## trigonal ordered Cs$_{0.5}$Na$_{0.5}$Mg$_{4}$SbTe$_{3}$ (P$\bar{3}$m1)
HSE06 results
computed smallest valence-to-conduction band separation at the same k-point: 1.74 eV
computed E$_{gap}$ with SO coupling: 1.53 eV

## triclinic SrMnSiO$_{5}$ (P$\bar{1}$)
r²SCAN results
computed smallest valence-to-conduction band separation at the same k-point: 1.80 eV

## monoclinic Y$_{2}$MoO$_{6}$ (P2/c)
r²SCAN results
computed smallest valence-to-conduction band separation at the same k-point: 2.85 eV

## cubic LiSr$_{4}$B$_{3}$N$_{6}$ (Im$\bar{3}$m)
HSE06 results
computed smallest valence-to-conduction band separation at the same k-point: 4.23 eV

## Bi2HgO4 (P21/c)
HSE06 results
computed smallest valence-to-conduction band separation at the same k-point: 2.99 eV
computed E$_{gap}$ with SO coupling: 2.79 eV

## tetragonal Cu$_{2}$MgI$_{4}$ (I$\bar{4}$2m)
HSE06 results
computed smallest valence-to-conduction band separation at the same k-point: 3.41 eV

## triclinic ordered Hf$_{0.5}$Zr$_{0.5}$O$_{2}$ (P$\bar{1}$)
HSE06 results
computed smallest valence-to-conduction band separation at the same k-point: 5.43 eV

## LiTlCa2O4 (I4/mmm)
HSE06 results
computed smallest valence-to-conduction band separation at the same k-point: 1.11 eV
computed E$_{gap}$ with SO coupling: 0.61 eV